| Compound | Case | Theory | Remark | Core-level Cu 2p3/2 binding energy (from the Fermi level, calibrated to one measured line) [eV] | Core-level Cu 2p3/2 binding-energy shift (relative to the substrate's own line) [eV] |
|---|---|---|---|---|---|
| bare Cu(111) | surface Cu atom (bonded to 9 Cu, and to Cl of the adsorbate; level with the adsorbate-free surface's top heavy atom; one of 6 alike) beside reacted Cl2 (split into 2 × Cl (on Cu)), coverage 1.14 per nm² | PBEsol ΔSCF on r2SCAN+rVV10 geometries | other products may be lower | 932.58 | -0.23 |